- InGaZnO4 in P2/m, Zn on In's site, Ga and Zn ordered in rows, charge +1, spin 1, on the In site with 6 O at a mean 2.19 Å, about Cs symmetry, nucleus: In with 6 O at 2.14 to 2.22 Å, 2.19 Å from the atom with the most spin, mean of 2 alike: DD-PBE0 on HSE06 geometries ¹¹⁵In nuclear quadrupole coupling constant 188 MHz, spin-up minus spin-down electron count in the atom's Voronoi cell -0.010 electrons
- bixbyite In2O3 in Ia-3, Li on In's site, charge -1, spin 1/2, on the In site with 6 O at a mean 2.19 Å, about C1 symmetry, nucleus: In with 6 O at 2.11 to 2.20 Å, 2.17 Å from the atom with the most spin: HSE06 (remark: this charge is never the stable one) ¹¹⁵In nuclear quadrupole coupling constant -158 MHz, electric field gradient asymmetry parameter 0.23, spin-up minus spin-down electron count in the atom's Voronoi cell -0.009 electrons, PAW-sphere s spin population of the atom -0.005 electrons, p-orbital spin population in the atom's PAW sphere -0.007 electrons, d contribution to the site's PAW-sphere spin magnetisation -0.001 electrons